Calculated properties

strontium copper oxide SrCu<sub>2</sub>O<sub>2</sub> in I4<sub>1</sub>/amd; hybrid DFT (HSE06); calculated direct band gap 3.23 eV; bandgap calculated with spin–orbit coupling (SOC) 3.17 eV; theoretical density 5.54 g/cm³; decomposition energy ΔE<sub>d</sub> (compound minus competing phases) -8 meV per atom; vs expt.: optical gap 3.3 eV (tetragonal, direct, approximate), band gap 3.3 eV (298 K), density 5.54 g/cm³ (single crystal, X-ray density, X-ray diffraction)
copper aluminum tin sulfide CuAlSnS<sub>4</sub> in Imma; hybrid DFT (HSE06); calculated direct band gap 1.53 eV
InGaO<sub>3</sub> II; hybrid DFT (HSE06); calculated direct band gap 3.55 eV; bandgap calculated with spin–orbit coupling (SOC) 3.31 eV; vs expt.: InGaO3 (β-Ga2O3 type, C2/m): band gap 3.3 eV (approximate)
Sc<sub>2</sub>GeO<sub>5</sub> in C2/c; hybrid DFT (HSE06); calculated direct band gap 6.21 eV; bandgap calculated with spin–orbit coupling (SOC) 6.21 eV; theoretical density 3.98 g/cm³; decomposition energy ΔE<sub>d</sub> (compound minus competing phases) -18 meV per atom